Simulation summary

MnFeZnAl (Pmmm, No. 47)
functional: LDA
remark: doubtful: it includes the strain energy of another functional's geometry
energy of mixing from Fe2ZnAl and Mn2ZnAl in the P4/mmm structure: -14.79 meV/atom

Mn3FeZn2Al2 (Fmmm, No. 69)
functional: r²SCAN-L
remark: doubtful: it includes the strain energy of another functional's geometry
energy of mixing from Fe2ZnAl and Mn2ZnAl in the P4/mmm structure: -9.650 meV/atom